DFT results

With r2SCAN+rVV10, we obtain for a bilayer of MoSSe (Se-Mo-S from the bottom) on MoSSe (S-Mo-Se from the bottom) with its upper layer shifted 5/12 of the cell's long diagonal from AbA AbA stacking (under a vertical pressure of 2 GPa, sites lettered from the bottom, anions in capitals, AbA BcB is at 1/3) (remark: not checked against measurements) an enthalpy relative to AbA BcB stacking of 13.65 meV per unit cell, a vertical distance between the nearest atomic planes of adjacent layers of 3.140 Å and a potential step (top vacuum minus bottom vacuum) of -37.7 mV.